MnNiAc₂O₆ [Fm3̄m], transition: Curie by HSE06 fit to orders, Monte Carlo => Curie point from an HSE06 fit to magnetic orderings 341 K
VOF [Pmn2₁], couplings: orders-hse06, transition: Curie, tesla: 5 by HSE06 fit to orders, Monte Carlo => Curie point from an HSE06 fit to magnetic orderings 157 K
TaFe₂NiO₆ [P1] by HSE06 fit to orders, Monte Carlo => Curie point from an HSE06 fit to magnetic orderings 117 K
CoNi₄GeO₈ [F4̄3m], transition: Curie by HSE06 fit to orders, Monte Carlo => Curie point from an HSE06 fit to magnetic orderings 515 K